Simulation summary

DFT (PBEsol) predicts that Ba4Hf3O10 (Ruddlesden-Popper) (stress-free, space group I4/mmm, the ideal Ruddlesden-Popper cell's axes a ≤ b) (remark: the same calculation in r2SCAN+rVV10 missed its lab check; its symmetry isn't settled) has a relative contribution of the soft mode to the lattice dielectric constant along a of 0.44 and a soft-mode fraction of the ionic dielectric tensor component ε_ion,bb of 0.44.

r2SCAN+rVV10 predicts that an anatase TiO2 supercell of 8 formula units with 2 Ti replaced by Dy and 1 O vacancy (lowest arrangement found, stress-free, space group P1, the ideal anatase cell's axes a ≤ b) (remark: this method missed its lab check; the anatase cell is probably only metastable; the anatase cell may be better seen as another phase, as it has trigonal-prismatic sites; the anatase cell is partly reconstructed) has a relative contribution of the soft mode to the lattice dielectric constant along a of 0.14.

DFT (PBEsol) gives perovskite BaTiO3 ((111) film at -2% biaxial strain, space group R3m, pseudocubic axes a ≤ b ≤ c) (remark: the same calculation in r2SCAN+rVV10 missed its lab check; the cell is polar, so this may be a frozen ferroelectric's response; r2SCAN+rVV10 missed a lab check of how strain shifts anatase's soft mode) a relative contribution of the soft mode to the lattice dielectric constant along a of 0.64 and a soft-mode fraction of the ionic dielectric tensor component ε_ion,bb of 0.64.

DFT (PBEsol) predicts that perovskite KNbO3 ((001) film at 0% biaxial strain, space group R3m, pseudocubic axes a ≤ b) (remark: the same calculation in r2SCAN+rVV10 missed its lab check; the cell is polar, so this may be a frozen ferroelectric's response; r2SCAN+rVV10 missed a lab check of how strain shifts anatase's soft mode) has a relative contribution of the soft mode to the lattice dielectric constant along a of 0.72 and a soft-mode fraction of the ionic dielectric tensor component ε_ion,bb of 0.72.